First-principles data

| Compound | Symmetry | System | Method | E_f [eV] |
|---|---|---|---|---|
| VNiSi | F-43m, No. 216 | neutral v_V, 24-atom supercell, elemental reference states | PET-OMat-S (machine-learned potential) | 0.58 |
| SnGe | F-43m | neutral Sn interstitial, 32-atom cell, Sn-rich | rev-vdW-DF2 | 2.59 |